Calculated properties

compound; space group; system; method; remark; result
Mo₃Se₂S₄; -; free-standing 2D crystal; AM05; -; ionization energy 5.65 eV
TiCoGa₅; P4/mmm, #123; Ti-site Zr (Zr_Ti), 1 in 4; PBE; -; "lattice constant a 4.101 Å; lattice constant c 6.568 Å; mean distance from the doped site to its 14 nearest neighbours 2.942 Å; change in volume per atom 1.426 %"
L11 PtCu; R-3m; (10-10) surface, 3.9 Å film; r2SCAN; -; density of states within about 0.2 eV of the Fermi level 0.774 states/eV per atom
TiSn₂S₃Se₃; R3, #146; free-standing 2D crystal, 3 layers; PBE+D3(BJ); doubtful; work function 5.98 eV